First-principles data

Formula & Symmetry & Functional & G-modulus [GPa] & Young's modulus [GPa] & Poisson's ratio & Calculated density [g/cc] & K [GPa] & Universal elastic anisotropy (AU) & lab value \\
\hline
Mg8ZnN6 & P6_3/mcm & r2SCAN & 78.6 & 194 & 0.23 & 3.07 & 120 & 0.12 & - \\
Y5Rh4Zn & P4/mmm & r2SCAN & 38.1 & 102 & 0.33 & 7.48 & 102 & 0.15 & - \\
CaCr3O(PO4)3 & P2_1/m & r2SCAN+U & 60.1 & 153 & 0.27 & 3.53 & 107 & 0.89 & - \\
Tb2Cu(SO4)2(OH)4 & P2_1/c & r2SCAN & 37.9 & 98.3 & 0.30 & 4.80 & 78.9 & 0.52 & - \\
NiIr2Zn4 & I4/mmm & r2SCAN & 77.4 & 202 & 0.31 & 11.7 & 172 & 1.2 & - \\
Ti3Fe2Cu & P4/mmm & r2SCAN & 60.5 & 156 & 0.29 & 6.45 & 126 & 0.03 & - \\
K2Ag2ThTe4 & C2/m & r2SCAN+rVV10 & 15.0 & 38.4 & 0.28 & 5.93 & 29.0 & 0.44 & - \\
Hf2WGa2 & P4/mbm & r2SCAN & 101 & 252 & 0.25 & 13 & 164 & 0.35 & - \\
La2In3Al2 & C2/m & r2SCAN & 35.8 & 89.5 & 0.25 & 6.20 & 58.6 & 0.44 & - \\
Zr4Cu3As8 & P-4m2 & r2SCAN & 57.1 & 147 & 0.29 & 7.22 & 116 & 0.17 & - \\
Y6PtAs2Se3 & C2/m & r2SCAN & 44.3 & 111 & 0.26 & 6.30 & 76.3 & 0.66 & - \\
Sr3Ga2Sn2 & Immm & r2SCAN & 29.0 & 70.0 & 0.21 & 4.90 & 39.7 & 0.21 & - \\
RhPt3Zn4 & P4/mmm & r2SCAN & 58.1 & 159 & 0.37 & 14.2 & 198 & 3.0 & - \\
HfIrPdAl & F-43m & r2SCAN & 33.9 & 96.3 & 0.42 & 13.1 & 200 & 4.0 & - \\
ordered Mg0.5Hg0.5S & Cm & r2SCAN & 17.6 & 47.9 & 0.36 & 4.95 & 58.5 & 1.3 & - \\
LaMnC2 & Amm2 & r2SCAN & 83.9 & 206 & 0.23 & 6.18 & 122 & 0.22 & - \\
Ta4Nb4W & I4/mmm & r2SCAN & 55.5 & 152 & 0.37 & 13.3 & 201 & 0.40 & - \\
HfZrNi2Cu2Al2 & P-4m2 & r2SCAN & 56.7 & 152 & 0.34 & 8.24 & 157 & 0.37 & - \\
La7RuPt4 & Cm & r2SCAN & 15.9 & 43.7 & 0.37 & 8.81 & 57.2 & 1.3 & - \\
CrMnB3 & Cmcm & r2SCAN & 202 & 470 & 0.16 & 5.78 & 230 & 0.15 & - \\
NaAsS2 & P2_1/c & r2SCAN & 9.6 & 24.8 & 0.29 & 2.84 & 17.7 & 2.5 & density 2.86 g/cm³ (monoclinic, directly measured density) \\
Ca2MnRh3 & R-3m & r2SCAN & 45.4 & 120 & 0.32 & 6.87 & 109 & 0.51 & - \\
manganese distannide & I4/mcm & r2SCAN & 34.0 & 84.9 & 0.25 & 7.47 & 56.0 & 0.28 & - \\
Be(NO3)2·4H2O & I-42d & r2SCAN+rVV10 & 9.4 & 25.2 & 0.34 & 1.70 & 24.5 & 0.75 & density 1.59 g/cm³ (single crystal, measured density) \\